Simulation summary

With PBEsol+D3(BJ), we obtain for orthorhombic PbCsBr3 (remark: doubtful: it includes the strain energy of another functional's geometry) an energy relative to the Pm-3m structure of -48.64 meV/atom.
Calculations on LaSb in F-43m, cubic with PET-OMat-S (machine-learned potential) yield an energy relative to the Pm-3m structure of 279.0 meV/atom.
With DFT (LDA), we obtain for cubic perovskite HfSrO3 (Pmmm initial structure) (remark: doubtful: it includes the strain energy of another functional's geometry) an energy relative to the Pm-3m structure of 0.02 meV/atom.
Calculations on Pd3Al in I4/mmm with DFT (LDA) (remark: doubtful: it includes the strain energy of another functional's geometry) yield an energy relative to the Pm-3m structure of 6.78 meV/atom.